Calculated properties

According to transition-state theory on ωB97M-V//r²SCAN+rVV10, the reaction InMe3 → InC2H6* + CH3* (InMe3 = trimethylindium) on amorphous Al2O3 with 7.2 OH per nm² (1.11 nm² cell, gas at 10 Pa) (remark: r2SCAN+rVV10 missed its lab check on sticking probabilities; includes a surface proton's move; one patch of a glass that a learned potential made; the slab has a lower form) has a log10 of the rate constant from the adsorbed state in s⁻¹ at 250 °C of 8.1. According to transition-state theory on optB88-vdW//r²SCAN+rVV10, the reaction HfCpCl3 → C5H4Cl3Hf* + H* (by C-H scission; HfCpCl3 = trichloro(cyclopentadienyl)hafnium) at a full inhibitor layer of acetic acid (bound by AcOH → C2H3O2* + ½ H2; 7.6 per nm²), less one molecule per cell, on bare Ru(0001) (1.57 nm² cell, gas at 10 Pa) (remark: not checked against measurements; with estimated vibrations) has a log10 of the rate constant from the adsorbed state in s⁻¹ at 250 °C of -4.2.